Simulation summary

| formula | symmetry | system | functional | remark | result |
|---|---|---|---|---|---|
| α-quartz SiO2 | P3221 | Sb on Si's site, charge 0, spin 1/2, about C1 symmetry, nucleus: Sb with 4 O at 1.90 to 1.99 Å, part of the defect and with the most spin | DD-PBE0 on HSE06 geometries | the isotropic part lacks core polarization | isotropic part of the ¹²¹Sb hyperfine tensor 9967 MHz; anisotropic ¹²¹Sb hyperfine constant b (A∥ = a + 2b) 161 MHz |
| the gas-phase reaction GaH3(py) → GaH3 + pyridine | - | py: pyridine | CCSD(T)//PBE0-D3(BJ) | - | reaction enthalpy for bond cleavage at 298 K 97.0 kJ mol⁻¹ |
| wurtzite ZnO | P63mc | Se on O's site, charge +1, spin 1/2, about C1 symmetry, nucleus: O with 4 Zn at 1.92 to 2.00 Å, 3.28 Å from the atom with the most spin | DD-PBE0 on HSE06 geometries | - | quadrupolar coupling constant χ of oxygen-17 -1.18 MHz; atomic spin population (Voronoi partitioning) 0.038 electrons |
| gas-phase reaction PtMe2(tmeda) → PtMe(tmeda) + Me | - | tmeda: tetramethylethylenediamine | a collision-limit estimate on ωB97M-V//PBE0-D3(BJ) | not checked against measurements | log10(k∞,max/s⁻¹) at 200 °C -14.8; log10(k∞,max/s⁻¹) at 300 °C -8.9; log10(k∞,max/s⁻¹) at 400 °C -4.7 |
| loss of one H atom from adsorbed CH3NHC to the Ni(111) surface, leaving CH2NHC* and H* | - | - | harmonic transition-state theory on optB88-vdW//rev-vdW-DF2 | the same calculation in rev-vdW-DF2 missed its lab check on barriers | log10 kf(200 °C) in s⁻¹ -0.9; log10 kf(300 °C) in s⁻¹ 1.3; log10 kf(400 °C) in s⁻¹ 2.9; log10 of the site-normalized backward rate constant in s⁻¹ at unit coverages, 300 °C 8.1 |
| reconstructed fluorinated monoclinic ZrO2(-111) surface bearing F, after adsorption of 4.5 HF/nm² | - | 1.33 nm^2 surface supercell | r2SCAN+rVV10 | a rebuilt layer, which a real surface needn't reach; from a provisional projection | mean ICOHP of the intact back bonds to F before the modification (lifted surface Zr bonded to 2 F of the added atoms) -2.97 eV; mean ICOHP of the intact back bonds to F after the modification (lifted surface Zr bonded to 2 F of the added atoms) -3.38 eV |
| Ti(CH2)Cl3 dissociation into TiCl3 and CH2 on the Al-terminated (110) surface of γ-TiAl | - | - | rev-vdW-DF2 | this method missed its lab check; the saddle has no imaginary mode on a rigid slab | intrinsic activation energy of the surface step, from the adsorbed reactant 0.28 eV |
| corundum (Al2O3) | - | (N_O–N_O) defect complex, charge +2, spin 1, about C1 symmetry, nucleus: N with 1 N at 1.28 Å and 3 Al at 2.01 to 2.12 Å, part of the defect, 1.28 Å from the atom with the most spin | HSE | - | a_iso(¹⁴N) 8.88 MHz; ¹⁴N anisotropic hyperfine constant b (A∥ = a + 2b) -11.0 MHz; ¹⁴N nuclear quadrupole coupling constant -1.59 MHz; nuclear quadrupole coupling asymmetry η 0.78; atomic spin population (Voronoi partitioning) 0.792 electrons; spin-up minus spin-down s occupation in the atom's PAW sphere 0.016 electrons |